First-principles data

[HSE06@PBE] hexagonal AlGaIn2O6 (space group #187), under biaxial strain of -4.5% in the (0001) plane: computed direct gap E_g,dir = 3.793 eV
[PET-OMat-S (machine-learned potential)] stannite SnMnCu2S4 (space group #121), under biaxial strain of +1.5% in the (001) plane: strain energy E_s = 2.029 meV per atom, direction-averaged in-plane stress σ_ip (positive for tension) = 1.020 GPa